First-principles data

Within r2SCAN, HfTeCl2 (#160) is found to have a mean electron mass of 0.65 electron masses.